When a (010) slab of MgCdZn2S4 [Cm, #8] (slab thickness = 3.9 Å) is calculated with LDA, the ionization energy is 6.58 eV.